## Na$_{2}$PSe$_{3}$ (Cmce)
HSE06 hybrid DFT results
remark: doubtful: it includes the strain energy of another functional's geometry
ΔE$_{f}$: -0.8 eV/atom

## BaCo2Ge2 (I4/mmm), Zn substituting for Co, 25% Zn
DFT-LDA results
density of electronic states g(E) within roughly 0.4 eV on either side of the Fermi level: 0.713 states/eV per atom
total magnetic moment per cell: 0.001 Bohr magnetons
maximum local spin moment: 0.000 Bohr magnetons
spin polarisation of the electronic states near the Fermi level: -3.09 %

## strontium calcium zinc silicide SrCa$_{2}$Zn$_{2}$Si$_{2}$ (R-3m), (11-20) face, d$_{slab}$ = 6.3 Å
HSE12s results
remark: doubtful: it includes the strain energy of another functional's geometry
surface energy per unit area: 0.9 J m⁻²

## Ba$_{4}$Br$_{5}$Sb (110) surface (C2/m), d$_{slab}$ = 19.0 Å
r2SCAN meta-GGA results
electron affinity (EA): 2.3 eV